DFT results

Within SevenNet-0 (machine-learned potential), monoclinic Ga$_{4}$PN$_{2}$Sb in No. 6 (remark: doubtful: it relaxed to a cell whose proportions differ from the given one's by over 8%) is found to have a formation energy of -0.07 eV atom⁻¹.

Y4BiAsO4 in Cmmm was studied in GGA-PBEsol, where its formation energy equals -2.76 eV atom⁻¹.

orthorhombic IrCa$_{2}$Si in No. 38 was studied in RPA@r²SCAN, where its formation energy equals -0.50 eV atom⁻¹.

trigonal Ti$_{3}$SbGa$_{2}$N$_{2}$ in No. 156 was studied in SG4, where its formation energy equals -0.86 eV atom⁻¹.

Within r²SCAN, tetragonal Na$_{2}$KBN$_{2}$ in No. 139 is found to have a formation energy of -0.69 eV atom⁻¹.

Within SCAN, tetragonal ZrY$_{2}$LaO in No. 123 is found to have a formation energy of -1.23 eV atom⁻¹.

Within GGA-PBEsol, monoclinic ZrCu$_{2}$Na$_{2}$O$_{4}$ in No. 12 is found to have a formation energy of -1.77 eV atom⁻¹.

Within r²SCAN, Pd3Sn in Pmmn is found to have a formation energy of -0.49 eV atom⁻¹.

WMoTeS2Se in Pm was studied in rVV10 (remark: doubtful: it relaxed to a cell whose proportions differ from the given one's by over 8%), where its formation energy equals -0.60 eV atom⁻¹.

Within GGA-PBEsol, Mn3Pt in P4mm (remark: not the ground state) is found to have a formation energy of -0.11 eV atom⁻¹.

Within HSE, monoclinic Al$_{2}$GaInSb$_{4}$ in No. 8 is found to have a formation energy of -0.25 eV atom⁻¹.

Within r²SCAN, monoclinic Zn$_{7}$S$_{2}$Se$_{2}$Te$_{3}$ in No. 12 is found to have a formation energy of -0.42 eV atom⁻¹.

Within LAK, cubic Ni$_{4}$HfMg in No. 216 is found to have a formation energy of -0.29 eV atom⁻¹.

Mg3Sc3Zn2Al in P-62m was studied in SCAN, where its formation energy equals -0.26 eV atom⁻¹.

tetragonal Pt$_{2}$TiCaGe in No. 119 was studied in DFT-LDA, where its formation energy equals -0.87 eV atom⁻¹.

Within rev-vdW-DF2, orthorhombic Rh$_{2}$Mo in No. 71 is found to have a formation energy of -0.17 eV atom⁻¹.

As measured, ZnCu3 (phase not stated) has a formation enthalpy of -30.1 kJ/mol (298 K). tetragonal ZnCu$_{3}$ in No. 123 was studied in DFT-LDA, where its formation energy equals -0.05 eV atom⁻¹.

Within GGA-PBEsol, monoclinic PtTaGe in No. 11 is found to have a formation energy of -0.41 eV atom⁻¹.

Within BEEF-vdW, orthorhombic KH$_{2}$I in No. 59 (remark: doubtful: it relaxed to a cell whose proportions differ from the given one's by over 8%) is found to have a formation energy of -0.83 eV atom⁻¹.

Within r²SCAN, La2PtAl in Amm2 is found to have a formation energy of -0.81 eV atom⁻¹.

Within AM05, orthorhombic Mo$_{2}$Ta$_{2}$CN$_{3}$ in No. 25 (remark: doubtful: it includes the strain energy of another functional's geometry) is found to have a formation energy of -0.83 eV atom⁻¹.

Within r²SCAN, monoclinic ScGe$_{2}$InSeS$_{4}$ in No. 8 is found to have a formation energy of -0.82 eV atom⁻¹.

tetragonal Al$_{4}$Ni$_{5}$Sc in No. 123 was studied in r²SCAN+rVV10, where its formation energy equals -0.62 eV atom⁻¹.

rhombohedral V$_{2}$MoC$_{2}$ in No. 166 was studied in GGA-PBEsol, where its formation energy equals -0.34 eV atom⁻¹.